Crystal & Space group & System & Theory & Result \\
\hline
cubic Pt & No. 225 & Mo on Pt's site at the 1/2⟨110⟩ 60° dislocation, dislocation with b = 1/2⟨110⟩ lying along ⟨110⟩ in the (111) slip plane, defect–image distance 8.3 Å along the line & DFT-PBEsol & d$_{NN}$(Mo) at the dislocation core 2.66 Å; Löwdin Q(Mo), core site 0.25 e; distance from the dislocation core center to the most stable site 4.8 Å; excess Voronoi volume of its most stable site in the clean dislocation core 2.7 % \\
SiC & P63mc & Mo on Si's site at the C core of the basal 30° Shockley partial, 4H polytype, Burgers vector 1/3⟨1-100⟩, line along ⟨11-20⟩, glide plane (0001), core structure: glide set, with its core atoms paired along the line, one defect per 12.3 Å of line & DFT (r2SCAN) & d$_{min}$(Mo–X) in bulk, X = any neighboring atom, charge state 0 2.03 Å; Löwdin atomic charge on Mo in the bulk (q = 0) 0.96 e; Hirshfeld μ(Mo), bulk site, charge state 0 1.46 μB; relaxation volume Ω$_{rel}$ in the bulk for charge state 0 7.7 Å3 \\